DFT results

r²SCAN run on amorphous InGaZnO4 with a low mass density of 4.75 g cm⁻³, O atom (bonded to 1 In, 1 Ga and 1 Zn; 2.80 Å from the defect) at interstitial H (charge -1; as H on metal; nearest metals Ga at 1.6 Å, In at 2.9 Å, Zn at 2.9 Å, In at 3.1 Å and Zn at 3.1 Å) (remark: such values missed their lab check; a learned potential made the glass; the structure isn't a minimum in HSE06; usually not the lowest form at this charge; includes a lasting rearrangement of the glass) finished: ¹⁷O quadrupole coupling constant (C_Q) = 5.30 MHz, asymmetry ηQ of the quadrupole coupling tensor = 0.80